DFT results

Calculations on Mn3Al in I4/mmm, tetragonal with r2SCAN meta-GGA yield a mean atomic volume of 13 Å³/atom. With r2SCAN+rVV10, we obtain for AgAuSe3 in C2/c, monoclinic a first-step gravimetric O2 capacity of 5.9 %.